{"compound": "CdIn2GeN4", "space_group": "I-42m", "method": "r2SCAN meta-GGA", "formation energy from the elements [eV/atom]": -0.09}
{"compound": "rhombohedral Bi3InO6 (bismuth indium oxide)", "space_group": "#148", "system": "electrons as charge carriers", "method": "HSE06 with spin–orbit coupling", "thermoelectric power at 300 K and a carrier density of 1e+18 cm⁻³ [uV/K]": -614, "thermoelectric power at 300 K and a carrier density of 1e+19 cm⁻³ [uV/K]": -416, "thermoelectric power at 300 K and a carrier density of 1e+20 cm⁻³ [uV/K]": -223, "thermoelectric power at 300 K and a carrier density of 1e+21 cm⁻³ [uV/K]": -83}
{"compound": "rhombohedral BiMg2AlO6 (bismuth magnesium aluminum oxide)", "space_group": "#146", "method": "r2SCAN meta-GGA", "wavenumber of the most intense infrared band [cm-1]": 484, "absolute infrared intensity of the most intense band [km/mol]": 1654, "combined IR intensity of all vibrational modes [km/mol]": 7348, "ωLO,max [cm-1]": 704}
{"compound": "orthorhombic Sr2BiAlS5 (strontium bismuth aluminum sulfide)", "space_group": "#36", "system": "absolute temperature 600 K", "method": "r2SCAN meta-GGA", "median velocity of phonons carrying heat along the worst-conducting direction [km s⁻¹]": 1.7, "κ-weighted median phonon lifetime for transport along the least conductive direction [ps]": 8.7}
{"compound": "monoclinic BaVP2O8", "space_group": "#12", "system": "absolute temperature 300 K", "method": "r2SCAN+U", "median vg (heat carriers, highest-κ direction) [km s⁻¹]": 2.5, "median relaxation time of heat-carrying phonons along the highest-κ direction [ps]": 1.0}
{"compound": "rhombohedral TeSe2", "space_group": "#166", "system": "electrons as charge carriers", "method": "r2SCAN with spin–orbit coupling", "remark": "The undoped crystal's own electrons and holes change the coefficient by 10 μV/K or more up to 10¹⁸ per cm³ at 300 K, up to 10¹⁹ at 600 K and up to 10¹⁹ at 900 K, and the second set's often at heavier doping and lower temperature too. Those values hang on the gap, and on giving electrons and holes the same relaxation time. r2SCAN usually makes a gap too narrow. HSE06 gives these bands a gap of 0.21 eV", "peak τ-scaled power factor σS²/τ at 300 K under the constraint abs(S) ≥ 100 μV K⁻¹ [×10¹⁰ W/(m K² s)]": 0.91, "peak τ-scaled power factor σS²/τ at 600 K under the constraint abs(S) ≥ 100 μV K⁻¹ [×10¹⁰ W/(m K² s)]": 3.1}
{"compound": "orthorhombic BaSn3Te4 (barium tin telluride)", "space_group": "#65", "method": "HSE06 with spin–orbit coupling", "Sc (undoped, 300 K) [uV/K]": 351, "Sc (undoped, 600 K) [uV/K]": 152, "Sc (undoped, 900 K) [uV/K]": 25}
{"compound": "orthorhombic TiMg2SiN4", "space_group": "#31", "system": "absolute temperature 600 K", "method": "r2SCAN meta-GGA", "median free path ℓ of the phonons that carry heat [nm]": 56, "median vg (heat carriers) [km s⁻¹]": 4.8, "median relaxation time τ of the heat carriers [ps]": 11}
{"compound": "double perovskite NbAlCa2O6", "method": "r2SCAN meta-GGA", "maximum phonon frequency [cm-1]": 831, "average phonon wavenumber [cm-1]": 374, "Debye temp. (from avg. phonon frequency) [K]": 717, "largest phonon DOS gap [cm-1]": 105, "E_ZPE [meV atom⁻¹]": 69.5, "constant-volume specific heat (Cv, 298 K) [J/g·K]": 0.635}
{"compound": "monoclinic Sr2Ca3P4 (strontium calcium phosphide)", "space_group": "#14", "system": "electrons as charge carriers", "method": "r2SCAN with spin–orbit coupling", "remark": "The undoped crystal's own electrons and holes change the coefficient by 10 μV/K or more up to 10¹⁸ per cm³ at 900 K, and the second set's often at heavier doping and lower temperature too. Those values hang on the gap, and on giving electrons and holes the same relaxation time. r2SCAN usually makes a gap too narrow. HSE06 gives these bands a gap of 1.53 eV", "thermoelectric power at 300 K and a carrier density of 1e+18 cm⁻³ [uV/K]": -715, "thermoelectric power at 300 K and a carrier density of 1e+19 cm⁻³ [uV/K]": -517, "thermoelectric power at 300 K and a carrier density of 1e+20 cm⁻³ [uV/K]": -319, "thermoelectric power at 300 K and a carrier density of 1e+21 cm⁻³ [uV/K]": -122}
{"compound": "RbH2PO2", "space_group": "Pnma", "method": "r2SCAN meta-GGA", "1D u_rms(Rb) at 0 K [angstrom]": 0.057, "1D u_rms(H) at 0 K [angstrom]": 0.168, "1D u_rms(P) at 0 K [angstrom]": 0.068, "1D u_rms(O) at 0 K [angstrom]": 0.085}
{"compound": "Pt2Se3S", "space_group": "P-3m1", "system": "at 300 K", "method": "r2SCAN+rVV10", "lattice thermal conductivity (kL) [W/mK]": 33, "phonon thermal conductivity of the isotopically pure crystal [W/mK]": 34, "κ_lat (grain size 100 nm) [W/mK]": 14, "phonon thermal diffusivity [mm²/s]": 18, "CV [MJ/(m³ K)]": 1.86, "heat-capacity-weighted anharmonic linewidth (% of frequency)": 0.29}
{"compound": "cubic La3Cu3Sb4 (lanthanum copper antimonide)", "space_group": "#220", "system": "positive charge carriers (holes)", "method": "r2SCAN with spin–orbit coupling", "remark": "The undoped crystal's own electrons and holes change the coefficient by 10 μV/K or more up to 10¹⁹ per cm³ at 600 K and up to 10²⁰ at 900 K, and the second set's often at heavier doping and lower temperature too. Those values, of which some even have their sign reversed, hang on the gap, and on giving electrons and holes the same relaxation time. r2SCAN usually makes a gap too narrow. HSE06 gives these bands a gap of 0.40 eV", "thermoelectric power at 600 K and a carrier density of 1e+18 cm⁻³ [uV/K]": -91, "thermoelectric power at 600 K and a carrier density of 1e+19 cm⁻³ [uV/K]": 269, "thermoelectric power at 600 K and a carrier density of 1e+20 cm⁻³ [uV/K]": 243, "thermoelectric power at 600 K and a carrier density of 1e+21 cm⁻³ [uV/K]": 86}
{"compound": "tetragonal KAuF4 (potassium gold fluoride)", "space_group": "#140", "method": "r2SCAN meta-GGA", "remark": "without LO-TO splitting", "highest phonon wavenumber at q = 0 (without LO–TO splitting) [cm-1]": 585}
{"compound": "orthorhombic AlOCl", "space_group": "#59", "method": "r2SCAN+rVV10", "RMS atomic displacement (Al, a axis, 298 K) [angstrom]": 0.067, "rms displacement of Al along the b axis at 298 K [angstrom]": 0.062, "298 K rms displacement ⟨u_c²⟩^(1/2) of aluminum atoms [angstrom]": 0.096, "RMS atomic displacement (O, a axis, 298 K) [angstrom]": 0.072, "rms displacement of O along the b axis at 298 K [angstrom]": 0.060, "298 K rms displacement ⟨u_c²⟩^(1/2) of oxygen atoms [angstrom]": 0.097}
{"compound": "wurtzite BeO", "space_group": "P63mc", "system": "holes", "method": "PBEsol on HSE06 bands with spin–orbit coupling", "remark": "Along at least one direction, the mobility isn't converged; The power factor isn't converged with the carriers' mesh of wavevectors", "drift mobility μa along a at T = 300 K [cm²/(V s)]": 57, "carrier drift mobility in the c direction at 300 K [cm²/(V s)]": 160}
{"compound": "tetragonal PrAuSb2 (praseodymium gold antimonide)", "space_group": "#129", "system": "3d core orbital of antimony, reference: antimony, in space group 166", "method": "r2SCAN meta-GGA", "Fermi-level-referenced binding energy (BE) [eV]": 527.49, "core-level shift [eV]": -0.71, "initial-state shift [eV]": -0.75, "core-level shift due to final-state effects [eV]": 0.04}
{"compound": "BiGaGeO5", "space_group": "C2/c", "method": "r2SCAN meta-GGA", "formation energy from the elements [eV/atom]": -1.74}
{"compound": "hexagonal La3MnAlS7 (lanthanum manganese aluminum sulfide)", "space_group": "#173", "method": "r2SCAN and HSE06", "wavenumber of the most intense infrared band [cm-1]": 137, "absolute infrared intensity of the most intense band [km/mol]": 944, "combined IR intensity of all vibrational modes [km/mol]": 6371, "ωLO,max [cm-1]": 495}
{"compound": "cubic FrCaH3 (francium calcium hydride)", "space_group": "#221", "method": "r2SCAN meta-GGA", "maximum phonon frequency [cm-1]": 1203, "ωLO,max at Γ [cm-1]": 1067, "average phonon wavenumber [cm-1]": 474, "Debye temp. (from avg. phonon frequency) [K]": 910, "largest phonon DOS gap [cm-1]": 241, "E_ZPE [meV atom⁻¹]": 88.2}
{"compound": "tetragonal ZnHfN2 (zinc hafnium nitride)", "space_group": "#122", "system": "positive charge carriers (holes)", "method": "HSE06 with spin–orbit coupling", "thermoelectric power at 300 K and a carrier density of 1e+18 cm⁻³ [uV/K]": 717, "thermoelectric power at 300 K and a carrier density of 1e+19 cm⁻³ [uV/K]": 519, "thermoelectric power at 300 K and a carrier density of 1e+20 cm⁻³ [uV/K]": 324, "thermoelectric power at 300 K and a carrier density of 1e+21 cm⁻³ [uV/K]": 147}
{"compound": "tetragonal Sr2TaMoO6 (strontium tantalum molybdenum oxide)", "space_group": "#87", "method": "r2SCAN+U", "remark": "has imaginary modes", "frequency of the most unstable phonon mode [cm-1]": -53, "maximum phonon frequency [cm-1]": 838}
{"compound": "tetragonal SrPdF4 (strontium palladium fluoride)", "space_group": "#140", "system": "positive charge carriers (holes)", "method": "r2SCAN with spin–orbit coupling", "remark": "The undoped crystal's own electrons and holes change the coefficient by 10 μV/K or more up to 10¹⁸ per cm³ at 900 K, and the second set's often at heavier doping and lower temperature too. Those values hang on the gap, and on giving electrons and holes the same relaxation time. r2SCAN usually makes a gap too narrow. HSE06 gives these bands a gap of 3.58 eV; The holes are so heavy that they may hop rather than move in bands, which the calculation assumes", "thermoelectric power at 300 K and a carrier density of 1e+18 cm⁻³ [uV/K]": 806, "thermoelectric power at 300 K and a carrier density of 1e+19 cm⁻³ [uV/K]": 607, "thermoelectric power at 300 K and a carrier density of 1e+20 cm⁻³ [uV/K]": 409, "thermoelectric power at 300 K and a carrier density of 1e+21 cm⁻³ [uV/K]": 212}
{"compound": "rhombohedral Zn3GaCr8S16 (zinc gallium chromium sulfide)", "space_group": "#160", "method": "r2SCAN meta-GGA", "average self-force constant of Zn [N/m]": 102, "average self-force constant of Ga [N/m]": 145, "average self-force constant of Cr [N/m]": 195, "average self-force constant of S [N/m]": 155}
{"compound": "orthorhombic CuGaS2 (copper gallium sulfide)", "space_group": "#31", "system": "absolute temperature 300 K", "method": "r2SCAN meta-GGA", "50% thermal conductivity accumulation frequency [cm-1]": 36, "90% thermal conductivity accumulation frequency [cm-1]": 96}
{"compound": "Ca2SnO4", "space_group": "Imma", "system": "at 600 K", "method": "r2SCAN meta-GGA", "lattice thermal conductivity κL of an individual 100 nm crystallite along the a axis [W/mK]": 5.2, "b-axis κph within one 100 nm crystallite [W/mK]": 3.8, "lattice thermal conductivity along the c axis within a single 100 nm grain [W/mK]": 4.0}
{"compound": "Tb3FeGaS7", "space_group": "P63", "method": "r2SCAN and HSE06", "max. thickness-shear k² [%]": 4.3, "maximum effective transverse piezoelectric stress constant of a clamped thin film [C/m²]": 0.52, "highest piezoelectric harvester figure of merit [GPa]": 1.9}
{"compound": "Ba2GdNbO6", "space_group": "I4/m", "method": "r2SCAN meta-GGA", "average self-force constant of Ba [N/m]": 87, "average self-force constant of Gd [N/m]": 239, "average self-force constant of Nb [N/m]": 413, "average self-force constant of O [N/m]": 150}
{"compound": "tetragonal BaSrO2 (barium strontium oxide)", "space_group": "#123", "system": "positive charge carriers (holes)", "method": "r2SCAN with spin–orbit coupling", "maximum power factor divided by relaxation time at 300 K [×10¹⁰ W/(m K² s)]": 13, "maximum power factor divided by relaxation time at 600 K [×10¹⁰ W/(m K² s)]": 44, "maximum power factor divided by relaxation time at 900 K [×10¹⁰ W/(m K² s)]": 84}
{"compound": "orthorhombic In2SnO5 (indium tin oxide)", "space_group": "#63", "system": "positive charge carriers (holes)", "method": "r2SCAN with spin–orbit coupling", "thermoelectric power at 300 K and a carrier density of 1e+18 cm⁻³ [uV/K]": 707, "thermoelectric power at 300 K and a carrier density of 1e+19 cm⁻³ [uV/K]": 509, "thermoelectric power at 300 K and a carrier density of 1e+20 cm⁻³ [uV/K]": 315, "thermoelectric power at 300 K and a carrier density of 1e+21 cm⁻³ [uV/K]": 143}
{"compound": "HgO", "space_group": "P3221", "method": "r2SCAN and r2SCAN+rVV10", "remark": "signs depend on the cell's orientation", "r11 Pockels coefficient [pm/V]": 3.23, "r41 Pockels coefficient [pm/V]": -0.89}
{"compound": "monoclinic InGa2CrS6 (indium gallium chromium sulfide)", "space_group": "#15", "method": "r2SCAN meta-GGA", "RMS atomic displacement (Cr, a axis, 298 K) [angstrom]": 0.082, "rms displacement of Cr along the b axis at 298 K [angstrom]": 0.078, "298 K rms displacement ⟨u_c²⟩^(1/2) of chromium atoms [angstrom]": 0.076, "RMS atomic displacement (S, a axis, 298 K) [angstrom]": 0.115, "rms displacement of S along the b axis at 298 K [angstrom]": 0.102, "298 K rms displacement ⟨u_c²⟩^(1/2) of sulfur atoms [angstrom]": 0.092}